| formula | system | functional | remark | FE switching barrier height [meV per 4-atom cell] |
|---|---|---|---|---|
| an SnS-type monolayer of SnS | at -2% biaxial strain, uniform polarization reversal at fixed lattice | r2SCAN meta-GGA | not checked against measurements | 123.29 |
| an SnS-type monolayer of GeS | at -4% biaxial strain, uniform polarization reversal at fixed lattice | r²SCAN+rVV10 | not checked against measurements; the gap closes away from the polar form, so it's sensitive to the k-mesh | 491.72 |
| an SnS-type monolayer of GeSe | at -2% strain along the armchair axis with the other axis held, uniform polarization reversal at fixed lattice | r2SCAN meta-GGA | not checked against measurements; the gap closes away from the polar form, so it's sensitive to the k-mesh | 431.01 |
| single-layer SnTe with the SnS-type structure | biaxial strain ε = -1%, uniform polarization switching, fixed cell | r2SCAN meta-GGA | not checked against measurements | 19.96 |